Simulation summary

Al diffusion along the Σ3 (111)[1-10] symmetric tilt grain boundary in fcc Ir
functional: GGA-PBEsol
remark: the same calculation in r2SCAN missed its lab check
segregation energy from its most stable site in bulk Ir (negative if bound): -0.16 eV